DFT results

| Compound | Symmetry | System | Theory | Remark | Calculated band gap [eV] |
|---|---|---|---|---|---|
| Hf3Co2Ge4(010) | #12 | 6.0 Å thick layer | HSEsol | - | 0.0 |
| Ti2WSiC4(11-20) | #156 | 6.5 Å thick layer | DFT-LDA | - | 0.2 |
| Mo5NbTa4(110) | #123 | 4.5 Å thick layer | HSEsol | - | 0.0 |
| Ag3AsSe4(100) | #31 | 15.9 Å thick layer | HSE06 hybrid DFT | - | 1.4 |
| W4TaTi | #65 | - | HSE06 hybrid DFT | - | 0.0 |
| TaAu3Se4 | #215 | - | DFT-LDA | doubtful: the gap is so narrow that the bands may be crossed or inverted | 0.1 |
| AlNi4Hf2Mg(10-10) | #164 | 7.1 Å thick layer | GGA-PBEsol | - | 0.0 |
| Ta2NbW3 | Cmmm | (010) surface, 20.4 Å film | HSE12 | - | 0.0 |
| InAg5Au6 | - | film, in (001) orientation,, film thickness ca. 12 Å, Miller indices {110} referred to the underlying tetragonal lattice | HISS | - | 0.0 |
| MgI2 | P3m1 | sheet, 4 layers | HSE06+D3 | - | 4.5 |
| HgCdSSe | #31 | - | HISS | - | 1.3 |
| Ga2NiCa(110) | #63 | 3.7 Å thick layer | HSE06 hybrid DFT | - | 0.0 |
| TaIr5 | Cmmm | (100) surface, 5.8 Å film | r2SCAN meta-GGA | - | 0.0 |
| SnSc6GeN | #216 | - | r2SCAN meta-GGA | - | 0.0 |
| AlSiP3(001) | #62 | 9.1 Å thick layer | DFT-LDA | - | 0.2 |
| NiAgIn2 | Imm2 | (010) surface, 10.8 Å film | HSE06 hybrid DFT | - | 0.0 |
| Sr4Sn2Sb3P | Cm | - | SOGGA11-X | - | 1.5 |
| AuRhBa4 | #123 | - | r²SCAN-L | - | 0.0 |
| PtSr2H6(110) | #64 | 10.2 Å thick layer | vdW-DF-cx | - | 2.1 |
| Fe3Ir8 | C2/m | - | HISS | - | 0.0 |
| MnSr2TeO6(100) | #87 | 8.4 Å thick layer | HISS | not the ground state; doubtful: the run may have ended in a false, metastable or unconverged electronic or spin state | 0.0 |
| SnZrSe4 | #11 | 2D sheet, 1L | HSE06+D3 | - | 1.4 |
| TiAlSiN(10-10) | #186 | 9.8 Å thick layer | DFT-LDA | doubtful: a label or description may not fit the structure that was computed | 0.0 |
| Mg4Co | #221 | - | HSE06 hybrid DFT | - | 0.0 |